DFT results

La$_{3}$Ni$_{4}$ (Cmcm) by r2SCAN+rVV10 => density ρ 7.85 g cm⁻³, energy relative to competing phases 3 meV/atom, cohesion energy 4.88 eV per atom, Fermi-level density of states 0.71 per eV per atom
zircon-type tantalum orthoborate by Boltzmann equation in the hybrid HSE06 => κ$_{C}$/(κ$_{P}$ + κ$_{C}$) at room temperature (phonon BTE, HSE06) 0.94 %, κ$_{L}$,max/κ$_{L}$,min at room temperature (HSE06, BTE) 1.24, smallest eigenvalue of κ$_{lat}$ (HSE06, phonon BTE, T = 300 K) 44.81 W/mK, mean ratio of phonon linewidth to phonon frequency at room temperature from the Boltzmann equation with HSE06 force constants 0.62 %, directionally averaged HSE06 κ$_{L}$ at room temperature 48.46 W/mK
LaLi$_{3}$Sb$_{2}$ (P$\bar{3}$m1) by HSE06 hybrid DFT => formation energy -1.03 eV per atom
ClGd$_{2}$Ni$_{2}$ (P$\bar{6}$m2) by r2SCAN+rVV10 => calculated E$_{g}$ 0.00 eV
HfO$_{6}$Si$_{2}$ (C2/c), (100)-oriented surface by r2SCAN meta-GGA => surface energy σ 1.12 J m⁻²
LuAuO2 (P63/mmc) by HSE06 hybrid DFT => calculated E$_{g}$ 3.55 eV
NaS$_{3}$Sc$_{2}$ (P6$_{3}$/mmc), (10$\bar{1}$0)-oriented surface by r2SCAN meta-GGA => work function φ 2.80 eV
Ga$_{2}$La$_{5}$Rh (I4/mcm) by r2SCAN+rVV10 => largest atomic magnetic moment 0.08 Bohr magnetons, μ_0M_s 0.00 T, magnitude of the spin polarization at the Fermi level 0.00 %, energy by which FM order is favored over the best competing order -10 meV per magnetic atom
Sc8TiN6 (R-3), (2-1-16) surface by r2SCAN meta-GGA => work function φ 2.58 eV
CSiZr$_{3}$ (Cmcm), (010)-oriented surface by r2SCAN meta-GGA => surface energy σ 1.97 J m⁻²
Al$_{3}$CNb$_{3}$ (Fd$\bar{3}$m) by r2SCAN meta-GGA => rms Fermi velocity 3.14 10⁵ m/s, a-axis plasma frequency 2.55 eV, b-axis plasma energy ħω_p 2.55 eV, c-axis plasma frequency 2.55 eV
strontium monoaluminate (P2$_{1}$/c) by HSE06 hybrid DFT => magnetic moment 0.00 μB per atom
Hf5Al2C3 (R-3m), (0001) surface by r2SCAN meta-GGA => surface energy σ 2.07 J m⁻²
Al$_{6}$Pd$_{5}$ (P$\bar{3}$m1) by r2SCAN meta-GGA => formation energy -0.84 eV per atom
orthorhombic molybdenum digermanide, (102)-oriented surface by r2SCAN+rVV10 => work function φ 4.52 eV
Sn$_{2}$Te$_{3}$ (R$\bar{3}$m) by HSE06+D3 => formation energy -0.25 eV per atom
lead zirconate titanate 50/50 (Fm$\bar{3}$m) by DD-r2SCANH with spin-orbit coupling => minimum direct energy gap less the fundamental gap with the dielectric-dependent hybrid DD-r²SCANH 0.00 eV
In$_{8}$Pd$_{6}$Sc (R$\bar{3}$) by r2SCAN meta-GGA => density ρ 8.87 g cm⁻³, energy relative to competing phases 5 meV/atom, cohesion energy 3.80 eV per atom, Fermi-level density of states 0.27 per eV per atom
AsCu$_{3}$SSe$_{3}$ (Cm) by HSE06 hybrid DFT => calculated E$_{g}$ 0.00 eV
FGdHI (R$\bar{3}$m) by r2SCAN meta-GGA => density ρ 6.41 g cm⁻³, energy relative to competing phases 43 meV/atom, cohesion energy 4.35 eV per atom
Au$_{3}$BaBi$_{3}$ (P6$_{3}$/m) by r2SCAN+rVV10 => formation energy -0.38 eV per atom
Ni2GeO4 (Fd-3m), temperature: 300, grain: 50 by Boltzmann equation in PBEsol => PBEsol-BTE average phonon linewidth normalized by frequency at room temperature 0.97 %, fraction of lattice thermal conductivity due to wave-like tunneling at room temperature from the Boltzmann transport equation with PBEsol 2.35 %
Zr3GeO8 (I-42m) by the Bethe-Salpeter equation (on r2SCAN's bands) => lowest singlet exciton binding energy from the Bethe–Salpeter equation 0.748 eV, ΔE$_{ST}$ 42.9 meV, splitting between the lowest singlet and the first non-dark singlet 0.000 meV
Sn$_{2}$W (Fddd) by r2SCAN meta-GGA => bulk modulus 137 GPa
erbium monoarsenide (Fm$\bar{3}$m) by r2SCAN meta-GGA => density ρ 8.48 g cm⁻³, energy relative to competing phases -471 meV/atom, Fermi-level density of states 0.08 per eV per atom
YPt2Sn (P63/mmc) by r2SCAN meta-GGA => formation energy -1.08 eV per atom
AgBa$_{2}$CoN$_{2}$ (Pmmm) by Boltzmann equation in r2SCAN => mean relative phonon linewidth at room temperature (r2SCAN) 4.7 %
Ba2ZnSb2 (Ibam), (110) surface by r2SCAN meta-GGA => surface energy σ 0.45 J m⁻²
BKMgO$_{3}$ (P2$_{1}$3) by r2SCAN's bands fitted to HSE06's (with spin-orbit coupling) => E$_{CBM}$ − E$_{VBM}$ of the bands used (HSE06+SOC) 6.17 eV
Ti2V2O7 (P-1) by HSE06, on the structure from r2SCAN => optical dielectric constant 5.64
Cd$_{2}$OS (I$\bar{4}$2d) by phonons at Γ and the response to a field (r2SCAN) => static relative permittivity supplied to AMSET 10.9, effective polar phonon frequency in energy units 44 meV
rock-salt TiN (Fm-3m) by r2SCAN+DMFT at 600 K with no U on the anions, paramagnetic, from the conductivity under 0.5 eV => DMFT plasma frequency from the optical conductivity below 0.5 eV 7.24 eV